DFT results

## Cu4NiGe2S7 (C2)
DFT (r2SCAN) results
orbital-resolved DOS at EF for Cu 3d (eV⁻¹ per Cu atom): 0.023
orbital-resolved DOS at EF for Ni 3d (eV⁻¹ per Ni atom): 0.30
orbital-resolved DOS at EF for Ge 4s (eV⁻¹ per Ge atom): 0.002
orbital-resolved DOS at EF for Ge 4p (eV⁻¹ per Ge atom): 0.011
orbital-resolved DOS at EF for S 3p (eV⁻¹ per S atom): 0.025

## TmCo2Ge2 (I4/mmm)
DFT (r2SCAN) results
real dielectric function ε1(633 nm): -0.12
imaginary part of the dielectric function at 633 nm: 14

## Rb2TlAlSb2 (Ibam)
r2SCAN+rVV10 results
heat of formation: -0.43 eV/atom

## Nb2NiSe5 (Cmcm)
r2SCAN+rVV10 results
average Bader volume of Ni: 12.2 Å3
average Bader volume of Nb: 13.0 Å3
average Bader volume of Se: 27.6 Å3

## KCO2N5 (P21/c)
DFT (r2SCAN) results
C46: -2.7 GPa

## Fr2NaMoI6 (Fm-3m)
r2SCAN+U+rVV10 results
atomic volume: 41.5 Å³ per atom

## YMg2Au4Sn (R-3m)
DFT (r2SCAN) results
optical reflectivity R at 450 nm: 66 %
optical reflectivity R at 550 nm: 63 %
optical reflectivity R at 633 nm: 63 %
optical reflectivity R at 650 nm: 62 %

## La2Cu3In5 (Ibam)
DFT (r2SCAN) results
DOS at the Fermi level: 0.42 per eV per atom

## FeIr6Ga5 (Immm)
DFT (r2SCAN) results
minimum Ir–Ga interatomic distance: 2.59 Å
minimum Fe–Ir interatomic distance: 2.62 Å

## Sc4Pt2Sn (P63/mmc), 119Sn Mössbauer resonance
DFT (r2SCAN) results
δIS (Sn, rel. to CaSnO3 or SnO2): 1.99 mm/s
QS(Sn): -1.60 mm/s
electric field gradient Vzz at Sn: 19.3 ×10²¹ V/m²
EFG asymmetry parameter η at the Sn site: 0.00

## Pd3PtCu (P21/m)
DFT (r2SCAN) results
calculated band gap including spin-orbit coupling: 0.00 eV

## In4Sn2Bi (R-3m)
DFT (r2SCAN) results
ratio of absorption cross-section to particle volume for a small sphere suspended in water at wavelengths of 400 to 700 nm: 5.1 μm²/μm³
ratio of absorption cross-section to particle volume for a small sphere suspended in water at wavelengths of 700 to 1350 nm: 1.2 μm²/μm³

## Y2MgNiO6 (R-3)
r2SCAN+U shifted to the HSE06 gap results
refractive index n (λ → ∞): 2.31
high-frequency relative permittivity: 5.33
refractive index at 589 nm: 2.46
Δn (long-wavelength limit): 0.031
refractive-index anisotropy at 589 nm: 0.031
reciprocal dispersive power: 10

## Na6GaF12 (R-3)
DFT (r2SCAN) results
spacing between the uppermost valence band and the next one of like spin: 0.00 eV
magnitude of the VBM offset between spin channels: 0.02 eV

## Zr2PtAl3 (R-3m)
DFT (r2SCAN) results
real dielectric function ε1(633 nm): -0.82
imaginary part of the dielectric function at 633 nm: 20

## RbPuAu2Sb2 (P-3m1)
r2SCAN+rVV10 results
heat of formation: -0.67 eV/atom